Computed values

Calculations on FeCo2NiPd in P1 with WC (remark: doubtful: it includes the strain energy of another functional's geometry) yield an energy per atom referenced to the P-1-ordered phase with 80% unlike pairs of 4.849 meV/atom.